{"formula": "Ga-Zn-O in the amorphous phase (Ga:Zn at. ratio 1:2)", "case": "O atom (bonded to 2 Ga and 1 Zn; 3.40 Å from the defect) at an O vacancy (charge +2; the missing O was bonded to 1 Ga and 3 Zn; nearest metals Zn at 2.5 Å, Zn at 2.7 Å, Zn at 2.8 Å, Zn at 2.9 Å and Ga at 3.0 Å)", "xc": "r2SCAN", "remark": "not checked against measurements; a learned potential made the glass; includes a lasting rearrangement of the glass; without the cell's charged background, about 0.2 eV higher per unit of positive charge; with the core hole its sign may differ", "O 1s binding energy shift in the initial-state approximation, relative to the O mean in the pristine film [eV]": -0.36, "initial-state oxygen 1s core-electron binding energy minus that of the same atom without the defect [eV]": -0.46}